AuF2 (Immm) | r2SCAN+D3(BJ) (remark: doubtful) | b-axis length 4.810 Å | unit cell dimension c 5.671 Å